Simulation summary

We ran rev-vdW-DF2 on ordered WHfSe0.5S0.5Te3 (Pm, monoclinic) and found that its density of states within about 0.4 eV of the Fermi level is 0.390 states/eV per atom.

We ran rev-vdW-DF2 on Pb2ZnF6 (Immm) and found that its mean electron effective mass is 0.63 electron masses.

When ScGa2AlO6 (Cm, monoclinic) is calculated with GGA-PBEsol (remark: doubtful), the hole mass (harmonic mean over directions) is 4.325 m_e.

When ordered In0.5Ga0.5P (P3m1, trigonal) is calculated with MACE-MPA-0 (machine-learned potential), the shear modulus (Hill average) is 31.70 GPa, the Young's modulus (Hill average) is 82.34 GPa, the elastic constant C11 is 112.4 GPa, the elastic constant C12 is 51.98 GPa, the elastic constant C13 is 38.85 GPa and the elastic constant C33 is 129.1 GPa.

When cubic gallium antimonide is calculated with DFT-LDA, the volume is 27.6 Å³ per atom.

As measured, MnCO3 (R-3c) has an ordered moment of 5 μB (calcite, for Mn). When rhodochrosite (manganese carbonate) (R-3c, rhombohedral) is calculated with GGA-PBEsol, the largest spin moment on one atom is 4.121 μB.

When Zr10Pb7 (P-31m, trigonal) is calculated with PET-OMat-S (machine-learned potential), the volume is 23.9 Å³ per atom.

We ran Stillinger-Weber (force field) on ordered Cd0.5Hg0.5Te (Cm, monoclinic) and found that its energy relative to the Cm order with 39% unlike pairs is 0.009 meV/atom.